compound  system  theory  remark  quadrupole coupling C_Q of ¹⁷O [MHz]
non-crystalline InGaZnO₄ formed by cooling at 3 kelvin per picosecond  O atom (bonded to 1 In and 3 Zn; 3.24 Å from the defect) at an O vacancy (charge +2; the missing O was bonded to 1 In, 1 Ga and 1 Zn; nearest metals Zn at 2.3 Å, Zn at 2.8 Å, Ga at 3.0 Å, Ga at 3.0 Å and In at 3.2 Å)  HSE06 on r2SCAN geometries  such values missed their lab check; a learned potential made the glass  -2.38